Calculated properties

IrRuHfY in I4/mmm, tetragonal
functional: OFR2
DOS within ~0.4 eV of EF: 0.392 states/eV per atom